amorphous Ga-Zn oxide (Ga:Zn = 2:1), Zn atom (with a share of the trapped electrons; neighbours O at 2.04, 2.05 and 2.07 Å; nearest metal Ga at 2.42 Å; 5.19 Å from the defect) at interstitial H (charge -1; as a hydroxyl; nearest metals Ga at 2.4 Å, Ga at 2.6 Å, Ga at 2.8 Å, Ga at 2.9 Å and Ga at 3.1 Å) by LAK on r2SCAN geometries (remark: such values missed their lab check; a learned potential made the glass; metals trap two of the electrons) -> electric quadrupole interaction constant C_Q(⁶⁷Zn) 15.7 MHz, quadrupole asymmetry parameter η 0.76
TiO<sub>2</sub>/HfO<sub>2</sub> superlattice (rutile phase, (101) stacking), 3 cation layers alternating with 1, unstressed Pc phase, parent rutile axes by PBEsol (remark: the same calculation in r2SCAN+rVV10 missed its lab check; the rutile cell can't hold a distortion that may lower it; functionals disagree on whether it's polar; the cell is polar, so this may be a frozen ferroelectric's response; undoped rutile TiO2 comes out much too soft) -> frequency of the a-polarised soft phonon 58 cm⁻¹, soft-mode wavenumber along b 86 cm⁻¹, soft-mode wavenumber along c 58 cm⁻¹, relative weight of the soft mode in the phonon part of the permittivity (E ∥ a) 0.16, soft-mode share of the b-axis lattice permittivity 0.33, relative contribution of the soft mode to the lattice dielectric constant along c 0.33
amorphous In-Zn-O with In:Zn = 2:1, In atom (bonded to 6 O; 3.85 Å from the defect) at an O vacancy holding one H (charge -1; as H on metal; the missing O was bonded to 2 In and 1 Zn; nearest metals In at 1.4 Å, In at 2.0 Å, Zn at 3.1 Å, Zn at 3.2 Å and In at 3.7 Å) by r2SCAN (remark: such values missed their lab check, which had only other elements; a learned potential made the glass; metals trap two of the electrons, and in HSE06 such forms are almost never as stable as charge +1; includes a lasting rearrangement of the glass) -> C_Q (e²qQ/h) of ¹¹⁵In -101 MHz, quadrupole asymmetry parameter η 0.86
fluorinated wurtzite ZnO(0001), with 5.6 bridging F per nm², C atom (in C2H3O2; bonded to 2 O and C) of reacted acetic acid (split into C2H3O2 (on Zn) and H (on F)), surface coverage 0.92 nm⁻² by HSE06 ΔSCF on r2SCAN+rVV10 geometries (remark: not checked against measurements; the slab has an unscreened polarization field; other products may be lower; less sure, as electrons probably drifted into a level that the hole pulls down) -> C 1s XPS chemical shift referenced to the C atom bonded to C and 2 O in the free AcOH molecule -1.24 eV
N,H-codoped monoclinic HfO<sub>2</sub> (P21/c) with N on 1.56% and H on 1.56% of anion sites, fully relaxed Hf<sub>32</sub>O<sub>62</sub>NH supercell by r2SCAN -> ε<sub>r</sub>^S (static, mean) 17.6, lowest principal clamped static permittivity ε^S 14.8, intermediate principal static dielectric constant (strain-clamped) 18.3, largest principal static ε<sub>r</sub> at constant strain 19.6
decomposition of surface-bound HCOOH to surface-bound CHOH and O on Mo(321) with 9.0 coadsorbed CO per nm², slab cell with a surface area of 1.11 nm² by optB88-vdW//rev-vdW-DF2 (remark: the same calculation in rev-vdW-DF2 missed its lab check on clean surfaces' barriers; the layer rearranges into a higher form than its reference, and a lower one may exist; the layer has a lower arrangement that the search missed; the barrier may be too high, as the path starts above the reactants' lowest state; the search may have missed a lower arrangement of the layer) -> E<sub>TS</sub> − E(separately adsorbed products) 1.02 eV
single interstitial Ru atom in a-GeO<sub>2</sub>, charge 0 e, most stable site in each amorphous cell, cell-averaged by r2SCAN (remark: not checked against measurements; a learned potential made the glass) -> E<sub>sol</sub> (ref. bulk Ru) 2.53 eV, formation energy with μ_Ru set to the energy of an isolated Ru atom -3.75 eV
amorphous In-Ga-Zn oxide (In:Ga:Zn = 2:3:1), O atom (bonded to 2 In and 1 Ga; to 2 In and 2 Ga without the defect; 2.41 Å from the defect) at an O vacancy (charge 0; the missing O was bonded to 1 In and 2 Ga; nearest metals Ga at 1.6 Å, In at 1.7 Å, Ga at 2.2 Å, Zn at 2.9 Å and In at 3.1 Å) by r2SCAN (remark: not checked against measurements; a learned potential made the glass; with the core hole its sign may differ) -> ΔE<sub>B</sub>(O 1s, initial state) with respect to the pristine-film O average 0.03 eV, initial-state O 1s core-level binding energy shift relative to the same atom in the defect-free structure -0.05 eV